First-principles data

## Cd(CH₄N₂S)₂(SCN)₂·2H₂O (space group P-1, no. 2), hydrogen vacancy (VH), site multiplicity 2, Wyckoff letter i, coordinates 0.07, 0.38, 0.34
r²SCAN+rVV10 with HSE06 band edges results
remark: further charges may be stable
unpaired electrons (charge +1): 0.00
unpaired electrons (charge 0): 1
unpaired electrons (charge -1): 0.00

## LaIr₂B₂ (111) surface (space group Fddd, no. 70), top layer La, then B
r²SCAN results
outer atoms move out from slab middle (La): -0.04 Å

## V₂Fe₃Ge₂ (10-11) surface (space group R3m, no. 160), top layer Ge, then Fe, V, Fe, Ge and Fe and, on the other side, top layer V, then Fe, Ge, Fe, V and Fe
r²SCAN results
mean surface energy: 2.77 J/m²
mean tensile surface stress averaged over directions: 2.0 N/m

## Cu7Ag (space group Pmmm), (010) surface, ending in Cu3Ag over 4 Cu
r²SCAN results
work function: 4.5 eV

## Ba₂SiP₂ (010) surface (space group P2₁/c, no. 14), top layer Ba, then Ba and 2 P, from the bulk band edges
HSE results
ionization potential: 2.3 eV

## chalcopyrite silver aluminum disulfide (space group I-42d, no. 122), sulfur-on-aluminum antisite (SAl), growth conditions giving the lowest defect formation energy
r²SCAN with HSE06 band edges results
formation energy with Fermi level in mid gap: 2.30 eV

## β-gallia (space group C2/m, no. 12), hydrogen-sulfur pair (Hᵢ–S_{O})
r²SCAN results
metastable transition level above valence band (+4/+3): -0.46 eV
metastable transition level above valence band (+3/+2): 0.68 eV
metastable transition level above valence band (+2/+1): 0.07 eV

## Sr2MnO4 (space group I4/mmm), (001) surface, ending in O over Sr
r²SCAN+U results
tensile surface stress averaged over directions: 1.5 N/m

## BaAgScSe₃ (space group P2₁/m, no. 11), strontium replacing silver (SrAg), growth conditions giving the lowest defect formation energy
r²SCAN+rVV10 with HSE06 band edges results
formation energy with Fermi level in mid gap: 2.81 eV

## MgAgAu4 (space group C2/m), (110) surface, ending in half a plane of Ag over Au
r²SCAN results
outer atoms move out from slab middle (Ag): -0.18 Å

## α-stannous oxide, hydrogen interstitial defect (Hᵢ), growth conditions giving the lowest defect formation energy
r²SCAN+rVV10 with HSE06 band edges results
formation energy with Fermi level at valence band top (charge +1): 1.74 eV
formation energy with Fermi level at valence band top (charge 0): 2.00 eV
formation energy with Fermi level at valence band top (charge -1): 2.65 eV

## MgNb₂O₆ (magnesium metaniobate) (space group Pbcn, no. 60), neutral oxygen vacancy (VO), 8d (0.1, 0.39, 0.07), O-rich chemical potentials
r²SCAN results
unrelaxed formation energy: 6.26 eV
change of net moment: 0.0 μB

## zinc-blende aluminium arsenide (space group F-43m, no. 216), vacancy-carbon pair (VAl–CAs)
r²SCAN results
remark: C_As–v_Al can rearrange into a lower defect; v_Al can rearrange into a lower defect
binding energy (positive if they attract) (C_As(-1) + v_Al(0) → C_As–v_Al(-1)): -0.25 eV
binding energy (positive if they attract) (C_As(-1) + v_Al(-1) → C_As–v_Al(-2)): -0.49 eV
binding energy (positive if they attract) (C_As(-1) + v_Al(-2) → C_As–v_Al(-3)): -0.73 eV

## Sr₃ScP₃ (space group P2₁/c, no. 14), lithium replacing strontium (LiSr), at (0.31, 0.74, 0.79) on a 4e lattice site
HSE results
transition level above valence band (+3/-1): 0.39 eV
transition level below conduction band (+3/-1): 1.96 eV

## CuPt-ordered In₀.₅Ga₀.₅P, phosphorus-on-gallium antisite (PGa)
r²SCAN with HSE06 band edges results
emission width at 300 K (hole capture at charge 0): 0.24 eV

## GaAlP2 (space group R3m), neutral Ga vacancy, Ga-rich
r²SCAN results
formation energy: 5.0 eV